According to DFT-r2SCAN, Zr2NSe [P63/mmc] has an enthalpy of formation of -1.65 eV/atom.